Calculated properties

compound & case & theory & shortest Pd-Ru distance from the solute [Å] & q$_{Bader}$ of the Pd solute [e] & site volume of the Pd solute from Voronoi tessellation [Å3] \\
\hline
palladium at the (11$\bar{2}$1)[1$\bar{1}$00] symmetric tilt grain boundary in hcp ruthenium & ground-state solute position, one solute per 0.84 nm² of boundary & r2SCAN & 2.57 & -0.29 & 14.2 \\